Calculated properties

Within LAK, the (101) surface of ZrGeO4 (space group I41/a) (13.3 Å film) is found to have an ionization energy of 6.4 eV.

Within HSE06@PBE, the (010) surface of In2AlAs3 (space group Imm2) (12.6 Å film) is found to have an ionization energy of 5.3 eV.